Computed values

Task: estimate the r²SCAN result for Li4Cu3AlP4 (P-43m).
Answer: cell volume per atom 14 A^3/atom

Task: estimate the r²SCAN result for KAcNb₂O₇ (#9).
Answer: net spin moment 0.0 μB per atom

Q: What does r²SCAN give for Li₂₁Nb₃Ga₂Te₄ (#129) (ISPIN = 1)?
A: The heat of formation is -0.5 eV per atom.

Q: What does r²SCAN give for RhCuBe₂ (#123)?
A: The volumetric mass density is 7.61 g/cm3, the formation energy with respect to competing phases is -3 meV atom⁻¹, the cohesive energy (E_coh) is 4.69 eV per atom and the N(EF) is 0.28 per eV per atom.